Simulation summary

ordered W₀.₂₅Mo₀.₇₅S₀.₅Te₁.₅ (#156) by MS1 => calculated HOMO-LUMO gap 0.000 eV
ordered AgGaS₀.₅Te₁.₅ (#5) by HSE06 hybrid DFT => calculated band gap 1.41 eV
ordered Zr₀.₆₂₅Ti₀.₃₇₅N (#123), point defect Nb_Zr (site 3 of 3), 10% Nb doping by SOGGA => density of electronic states g(E) within roughly 0.4 eV on either side of the Fermi level 0.403 states/eV per atom
CaZnIn4 (Cmcm) by MACE-MPA-0 (machine-learned potential) => Voigt–Reuss–Hill shear modulus 11.02 GPa, VRH Young's modulus 29.99 GPa, ν_VRH 0.360, longitudinal acoustic velocity (polycrystalline average) 2.863 km/s, polycrystalline transverse sound velocity 1.338 km/s, Debye temperature (elastic) 152.6 K
Yb3Cu4Si4 (C2/m), neutral Yb-on-Cu antisite, 33-atom cell by DFT (PBEsol) (remark: doubtful: the average over energy may be far from the value at the Fermi level itself, and can even change the other way) => density of electronic states g(E) within roughly 0.4 eV on either side of the Fermi level 3.324 states/eV per atom
Ba₄BiP (#123), neutral point defect Bi_Ba, simulation box of 24 atoms by r²SCAN+rVV10 => density of electronic states g(E) within roughly 0.4 eV on either side of the Fermi level 0.509 states/eV per atom
K₂PtH₄ (#136), (100) face, film 5.6 angstroms in thickness by TM => ionization potential (IP) 4.69 eV
GaAlNP (#26), point defect O_N, site fraction 1/8 by r2SCAN meta-GGA => calculated maximum gap around the Fermi energy 0.564 eV, calculated HOMO-LUMO gap 0.000 eV
Zn₂Pt₁₉Ag₁₅ (#8), middle dopant pair by r2SCAN meta-GGA => density of electronic states g(E) within roughly 0.4 eV on either side of the Fermi level 0.659 states/eV per atom
TlIn₂WO₃F₃ (#146) by HSE06 hybrid DFT => photon energy at which the absorption coefficient reaches 10 μm⁻¹ 3.643 eV, reflectance R at λ = 589 nm 13.55 %, n(589 nm) 2.165, k at 589 nm 0.000, n(193 nm) 1.768, k at 193 nm 1.179
Sb₂OSSe (#12), isolated sheet, 2-layer slab by mBEEF => ionization potential (IP) 5.56 eV
CoNi (#62), (010) face, film 7.9 angstroms in thickness by HSE06 hybrid DFT (remark: doubtful: it includes the strain energy of another functional's geometry) => surface formation energy 1.47 J m⁻²